demartinite (K₂SiF₆) / DFT-r2SCAN / hole mass (in the ab plane): 17 m_e / hole mass (along c): 27 m_e